Calculated properties

We ran rVV10 on U2SO3Cl4 (R3m) (remark: doubtful: the cell and its end members may not have kept one structure) and found that its energy of mixing from UO2Cl2 and US2Cl2 in the R-3m structure is 8.678 meV/atom.

We ran MACE-MPA-0+D3(BJ) (machine-learned potential) on USOCl2 (#160) (remark: doubtful: the cell and its end members may not have kept one structure) and found that its energy of mixing from UO2Cl2 and US2Cl2 in the R-3m structure is 42.50 meV/atom.